First-principles data

compound, symmetry, case, functional, surface energy σ [J/m^2]
TaNbO5, No. 9, (001) facet, r2SCAN+rVV10, 1.32
RbAg2NbS4, No. 23, (101) facet, r2SCAN+rVV10, 0.31